Formula  Theory  Result
a (11-21) grain boundary in Ru with its tight atom taken out  LDA (SIESTA, on a learned potential's structure, single-ζ)  specific resistance 0.6327 fΩ m²
Ir Σ3(112) grain boundary with P substituted at the loose site  PET-MAD (a learned potential)  per-defect segregation energy -1.11 eV; grain boundary expansion 0.934 angstrom
O2 on Zr(0001) at an oxygen coverage of 1/2 ML  PET-MAD (a learned potential)  ΔE‡(O2 dissociation) 0.00 eV; reaction energy for dissociative O2 adsorption -13.5 eV
P for Ge in plane 4 (site 3, with 1 Ge and 3 Si as neighbours) at a contact of amorphous Ti0.50(Si,Ge)0.50 on Si0.5Ge0.5, sample 6  HSE06 (VASP, unrelaxed)  segregation energy relative to the bulk -0.509 eV; change in electron barrier height (ΔΦ_B,n) -0.754 eV
S impurity occupying Si site 7 in layer 1 of an amorphous Ti0.50Si0.50 contact to Si (4 Ti and 3 Si neighbors, wide sample 1)  r2SCAN (VASP, unrelaxed)  segregation energy relative to the bulk -1.08 eV; change in electron barrier height (ΔΦ_B,n) -0.000773 eV
O–Si(IV)–O hop of tellurium around site 38 (∠Si–O–Si = 127° and 138°) in model C of amorphous SiO2  r2SCAN (CP2K, on a learned potential's structure)  final-state energy relative to the initial state of the hop -1.41 eV; migration energy barrier 0.456 eV
O/Rh(111) (ε = +1.5%)  the mean of r2SCAN and BEEF-vdW  E_ads(O) at 1/4 ML -1.98 eV; differential E_ad of O (θ from 1/4 to 1/2 ML) -1.63 eV; differential O adsorption energy from 1/2 to 1 ML -0.907 eV; ΔΦ at 1/4 ML 0.52 eV; out-of-plane O vibration frequency at 1/4 monolayer 447 cm^-1; E(swapped) − E(unswapped) for the top two layers under oxygen 0.00 eV atom⁻¹
silicon diffusion from Si²⁺ via O to Si⁴⁺ in model A of the Si(001)/SiO2 interface (across-type hop 19, ∠Si–O–Si = 144°)  HSE06 (VASP, on a learned potential's structure)  defect formation energy relative to the atom in c-Si 4.17 eV; final-state energy relative to the initial state of the hop -0.0277 eV
a Σ17(223) grain boundary in Cu with S in hole 1 and its tight atom taken out  PET-MAD (a learned potential)  per-defect segregation energy -0.323 eV; grain boundary expansion 0.855 angstrom
As_Si at the a-Ti0.50(Si,Ge)0.50/Si0.5Ge0.5 contact (sample 11, plane 1, site 1, neighbours: 2 Ge, 2 Si)  PET-MAD (a learned potential, unrelaxed)  segregation energy relative to the bulk -0.232 eV
Σ13(510) GB in Cu  LDA (SIESTA, unrelaxed, minimal basis)  specific resistance 0.05878 fΩ m²
Sb in a void of the film (site 1, with 3 Ti and 5 Ge as neighbours) at a contact of amorphous Ti0.50Ge0.50 on Ge, sample 1  r2SCAN (VASP, relaxed)  segregation energy relative to the bulk -0.759 eV; change in electron barrier height (ΔΦ_B,n) -0.0671 eV; added volume ΔV from the dopant 7.46 Å3
O adsorbed on monolayer Tc on Ru(0001)  BEEF-vdW (Quantum ESPRESSO)  E_ads(O) at 1/4 ML -3.44 eV; differential E_ad of O (θ from 1/4 to 1/2 ML) -3.19 eV; ΔΦ at 1/4 ML 0.16 eV
a Σ19(116) grain boundary in Mo with S for its roomy atom and S for its tight atom  PET-MAD (a learned potential)  per-defect segregation energy -1.75 eV; grain boundary energy 0.0388 J/m^2; grain boundary expansion 1.13 angstrom
Ga for Si in plane 3 (site 2, with 1 Ge and 3 Si as neighbours) at a contact of amorphous Ti0.33(Si,Ge)0.67 on Si0.5Ge0.5, sample 4  r2SCAN (VASP, relaxed)  segregation energy relative to the bulk -0.487 eV; change in electron barrier height (ΔΦ_B,n) 0.497 eV; added volume ΔV from the dopant 1.70 Å3
Σ5(310) grain boundary in tungsten with chlorine segregated to interstitial site 2  r2SCAN (our DFT code, relaxing)  per-defect segregation energy -3.54 eV; grain boundary energy -1.16 J/m^2; grain boundary expansion 1.52 angstrom